Within r²SCAN, orthorhombic CaMn2C2 [Fddd] is found to have a heat of formation of -0.11 eV atom⁻¹.
hexagonal Yb5Sn3 [P6_3/mcm] was studied in r²SCAN, where its heat of formation equals -0.74 eV atom⁻¹.
Within r²SCAN, monoclinic Ta2NbMo8 [C2/m] is found to have a heat of formation of -0.11 eV atom⁻¹.
Within r²SCAN, monoclinic CuP2S6 [C2/c] is found to have a heat of formation of -0.17 eV atom⁻¹.